Computed values

| formula | space group | case | theory | average nearest-neighbour interatomic distance [Å] | slab thickness d between the centres of the outermost atoms [Å] | shortest interatomic contact [Å] |
|---|---|---|---|---|---|---|
| hexagonal Mg-Y-Al compound MgYAl | P6̄2m | (101̄0) facet, 6.3 Å thick | r2SCAN | 2.876 | 4.880 | 2.800 |